Simulation summary

an optimally tuned hybrid with r2SCAN's spin-orbit coupling gives radium zirconium oxide (Ra4ZrO6) (R-3c, no. 167) a theoretical bandgap of 4.43 eV.
r2SCAN predicts that Nb9Mo7 intermetallic (P4/mmm, no. 123) has an enthalpy of formation of -0.12 eV/atom.
r2SCAN+rVV10 gives Cs2TlMgBr6 (Fm-3m) an enthalpy of formation of -1.54 eV/atom.
anisotropic Eliashberg theory in r2SCAN gives Dy4AsS3 (Pm-3m) an anisotropic Eliashberg Tc with the r2SCAN functional (incl. SOC correction, if any) of 1.2 K.
HSE06 predicts that SrZrF6 (strontium hexafluorozirconate) (Cmme, no. 67) (temperature: 300) has a phonon thermal conductivity in the direction of highest conductivity at 300 K from HSE06 Boltzmann transport calculations of 2.61 W/mK, an average isotopically pure lattice thermal conductivity at 300 K (BTE, HSE06) of 2.09 W/mK, a four-phonon scattering rate normalized to the total rate for heat-carrying phonons at 300 K (BTE at the HSE06 level) of 18.0 %, a phonon mean free path at which the normalized cumulative κ_L reaches 0.5 (BTE with HSE06, T = 300 K) of 3.5 nm, an aa component of the lattice thermal conductivity tensor at 300 K (phonon Boltzmann equation, DFT-HSE06) of 2.61 W/mK and a bb component of the lattice thermal conductivity tensor at 300 K (BTE with HSE06 force constants) of 1.98 W/mK.
r2SCAN gives Hf3AlC (Pm-3m) a magnetic moment of 0.00 μ_B/atom.
HSE06 gives Ga7AlSb8 (F-43m) a theoretical bandgap of 0.84 eV.
r2SCAN+U predicts that radium copper oxide (RaCu2O3) (Cmmm, no. 65) has a maximum on-site magnetic moment of 0.57 Bohr magnetons, a volume magnetization μ_0M of 0.00 T and a FM stabilisation energy against the most favourable competing order of -162 meV per magnetic atom.
r2SCAN gives Ga4As3N (P-43m) a visible light transmittance of a film 10 nm thick of 64 %, a plasmonic figure of merit −ε′/ε″ at 633 nm of 0.00, an optical reflectivity at a wavelength of 633 nm of 28 %, a reflectance contrast between polarisations at 633 nm of 0 points and an a* − b* of 7.8.
r2SCAN gives Tb(SH)S (P21/m, no. 11) a bulk modulus K of 56 GPa.
r2SCAN predicts that the (103) face of thorium titanium oxide (ThTiO4) (I41/a, no. 88) has a surface energy per unit area of 1.25 J m-2.
r2SCAN+rVV10 predicts that HP-LaPtSn has a theoretical density of 10.63 g/cm^3, a decomposition energy (negative if stable) of -77 meV per atom, a cohesive energy (E_coh) of 5.78 eV/atom and a DOS at the Fermi level of 0.26 per eV per atom.